DFT results

When interstitial B at the Σ5 (210)[001] symmetric tilt grain boundary in CsCl-type RuAl (most stable interstitial site, one solute atom per 1.19 nm²) is calculated with r²SCAN (remark: not checked against measurements), the E_segr vs interstitial solute in bulk RuAl (<0 = bound) is -1.20 eV.